DFT results

HfS4Sn (C2/m, monoclinic), +3% biaxial strain in the (100) plane, other dimensions held
functional: rev-vdW-DF2
electronic density of states near the Fermi level (within about 0.2 eV): 0.126 states/eV per atom
energy relative to the unstrained structure: 17.44 meV per atom
avg. in-plane stress (+ = tension): 3.958 GPa

CoNi4Pd2Pt (P4/mmm, tetragonal)
functional: DFT-LDA
electronic density of states near the Fermi level (within about 0.2 eV): 1.424 states/eV per atom
electron spin polarization in an energy window around EF: -64.72 %
highest spin moment of any atom: 1.869 Bohr magnetons
M_orb for the most magnetic atomic species: 0.096 Bohr magnetons